DFT results

GaAs(110) terminated by one OH per top Ga and one H per top As, etch step *Ga + *AsH + HF(g) + NH3(g) → *Ga-F + *AsH-H + NH3(g) (HF splitting its H-F bond over Ga and AsH, with NH3 as the proton's relay), lateral cell area of 1.35 nm² by RPBE//r2SCAN+rVV10 (remark: not checked against measurements; other bonds change too; the surface is metastable, as it has a lower form) -> reverse activation energy from the adsorbed products 0.20 eV
Cu2O(111) (clean surface), C atom (in C4H10AlO; bonded to H, O and 2 C) of reacted AlMe2(OiPr) (split into C4H10AlO (on Cu and O) and CH3 (on O)), θ = 0.81 nm⁻² by r2SCAN on r2SCAN+rVV10 geometries (remark: another termination may be more stable; the surface is metastable, as it has a lower form; includes a rearrangement of the slab; other products may be lower) -> ground-state q_Bader(C) 0.69 e, final-state Bader charge of C, including the core-hole charge -0.46 e, core-hole-induced increase in the adsorbate's Bader electron count (overestimates CT) 0.18
borophosphosilicate glass with three B and two P to 14 Si (modelled as Si28B6P4O75), reaction B-O + CH3OH → B-OCH3 + H-O of one molecule with one B-O bond, mean over 3 typical bonds by r2SCAN on r2SCAN+rVV10 geometries (remark: barely checked against measurements; the glass is a bond-switching model; probably about 0.2 eV too low, to judge by coupled cluster on molecules; at some sites the attacked bond doesn't fully break; at some sites it includes the molecule's move from another atom, where it may react more easily) -> activation energy E_a from the lowest-energy pre-reaction state at the bond 1.64 eV
reaction Ir(C2H4)2(Cp)* → Ir(C2H4)2* + (Cp)* on Ir(111) precovered with 5.6 CO per nm², simulation cell of 1.61 nm² in the surface plane by harmonic transition-state theory on r2SCAN+rVV10//rev-vdW-DF2 (remark: the same calculation in rev-vdW-DF2 missed its lab check on clean surfaces' barriers; any barrier to entering the layer is left out; DFT didn't follow the whole path; may be too fast, as any rise to the separated fragments isn't counted) -> log10 of the unblocked reaction probability per gas-surface encounter at 300 °C (no blocking by the layer) -1.3
dissociation of adsorbed SiF2N(CH3)2 to adsorbed N(CH3)2 and SiF2 on Si-terminated HfSi(210) (lattice constants b < c < a) by RPBE//rev-vdW-DF2 (remark: not checked against measurements) -> energy change of the surface reaction, each species adsorbed on its own 0.39 eV
Co(CO)4 adsorbed on the N(CH3)2-precovered (2.6 nm⁻²), Co/Si-terminated CoSi(100) surface, simulation cell of 1.17 nm² in the surface plane by optB88-vdW//rev-vdW-DF2 (remark: the same calculation in rev-vdW-DF2 missed its lab check on clean surfaces; an adsorbed state may be short-lived; it may split as it lands) -> adsorption energy E_ads (negative = bound) -2.85 eV
PtAl2 (space group Fm-3m), Fe migration by the vacancy mechanism, on Al's site, paired with a vacancy of Al by RPBE on r2SCAN geometries (remark: not checked against measurements) -> vacancy–solute binding energy, positive for attraction -0.02 eV
α-quartz SiO2(10-10) with 7.6 vicinal silanols per nm², band of the antisymmetric Si-C stretch of CH3 bonded to Si (mixed with the rock of CH3 bonded to Si; one mode per cell) at the reacting site after the step O-H* + SiMe3(NMe2) → O-SiMe3* + HNMe2, lateral cell size 1.3 nm² by rev-vdW-DF2 (remark: such values missed their lab check in r2SCAN+rVV10; the product may have lower forms; less sure, as it couples to atoms that were held) -> harmonic frequency ω 679 1/cm
cubic silicon (Si) (space group Fd-3m, #227), interstitial Si at the Frank partial of vacancy type, Burgers vector 1/3⟨111⟩, line along ⟨110⟩, fault plane (111), core structure: 5/7 ring, with every atom fourfold, one defect per 15.4 Å of line by r2SCAN -> distance from the dislocation core center to the most stable site, q = 0 1.7 Å, percentage excess in Voronoi volume, in the pristine core, at its preferred site in charge state 0 3.0 %
AlH2I adsorbed on θ-CuAl2(101) (Al/Cu-terminated) by optB88-vdW//rev-vdW-DF2 (remark: the same calculation in rev-vdW-DF2 missed its lab check) -> adsorption energy E_ads (negative = bound) -1.59 eV, reaction energy of formation from solid aluminum, gaseous HI and gaseous H2 -1.83 eV
α-Al2O3 (space group R-3c), Ca on Al's site next to a vacancy of Al, charge -3, spin 1/2, about C1 symmetry, nucleus: Al with 6 O at 1.83 to 1.97 Å, part of the defect, 3.7 Å from the atom with the most spin by PBEsol on HSE06 geometries -> ²⁷Al nuclear quadrupole coupling constant (NQCC) -6.67 MHz, N↑ − N↓ in the atom's Voronoi cell 0.000 electrons
normal Si-N bond close to the Si(001)/Si3N4 interface, 1.7 Å into the amorphous Si3N4 from interface 2, total charge 0, reaction: among the atoms of Si-N + H2, a step that breaks H-H and forms Si-H and N-H by HISS (remark: one path at one site in one model; not checked against measurements) -> initial-state energy on the reaction path, measured from the bare neutral site and isolated H2 0.78 eV, final-state energy relative to the isolated neutral site and gas-phase H2 2.20 eV